First-principles data

At the r²SCAN level, YBiAl2O6 in R3 shows a formation energy of -2.92 eV/atom.
According to HSE, Bi$_2$ThO$_4$Cl$_2$ in I4/mmm has a formation energy of -2.13 eV/atom.
At the r²SCAN level, Pd$_2$Au$_3$ in C2/m shows a formation energy of -0.11 eV/atom.
According to r²SCAN, Ca$_4$TlPb$_3$ in P4/mmm has a formation energy of -0.61 eV/atom.